compound; case; method; remark; ⁷¹Ga NMR quadrupolar coupling parameter C_Q [MHz]; EFG asymmetry parameter η
amorphous In-Ga oxide (In:Ga = 1:5); "Ga atom (bonded to 5 O; 3.77 Å from the defect) at an O vacancy (charge 0; the missing O was bonded to 1 In and 2 Ga; nearest metals Ga at 1.5 Å, In at 1.8 Å, Ga at 2.3 Å, Ga at 3.2 Å and Ga at 3.4 Å)"; r2SCAN; "such values missed their lab check; a learned potential made the glass"; 16.3; 0.31